DFT results

With ωB97X-D3(BJ), we obtain for gaseous Sc(vinyl)Cl2⁻ (doublet, rearranged, anion of: dichloro(vinyl)scandium) a Hirshfeld charge on the Sc atom of 0.23 e, a Hirshfeld charge on each Cl atom of -0.40 e, a Hirshfeld spin population on the Sc atom of 0.93 and a Hirshfeld spin population on each Cl atom of 0.02. Calculations on gaseous ScI2 (name: scandium diiodide) with ωB97X-D3(BJ) yield a Hirshfeld charge on the Sc atom of 0.53 e, a Hirshfeld charge on each I atom of -0.26 e, a Hirshfeld spin population on the Sc atom of 0.98 and a Hirshfeld spin population on each I atom of 0.01. With ωB97X-D3(BJ), we obtain for gaseous ScCp2⁺ (singlet, cation of: bis(cyclopentadienyl)scandium) a Hirshfeld charge on the Sc atom of 0.68 e and a Hirshfeld charge on each cyclopentadienyl ligand of 0.16 e. Calculations on gaseous ScCl2(OMe) (name: dichloro(methoxo)scandium) with ωB97X-D3(BJ) yield a Hirshfeld charge on the Sc atom of 0.75 e, a Hirshfeld charge on each Cl atom of -0.28 e and a Hirshfeld charge on the methoxo ligand of -0.20 e. Calculations on gaseous ScCl (name: scandium monochloride) with ωB97X-D3(BJ) (remark: a ground state's spin is unsure) yield a Hirshfeld charge on the Sc atom of 0.28 e and a Hirshfeld charge on the Cl atom of -0.28 e.